{"formula": "C3Pu2", "sg": "I-43d, #220", "case": "(100) surface, a half-occupied layer of C termination above Pu2C", "xc": "DFT (r2SCAN)", "Pu magnetic moment (topmost sites, within atomic spheres) [μ_B]": 4.49}
{"formula": "Al4Cr2O9", "sg": "P-3c1", "case": "(0001) surface, ending in Al over 3 O", "xc": "r2SCAN+U", "Cr magnetic moment (topmost sites, within atomic spheres) [μ_B]": 2.32}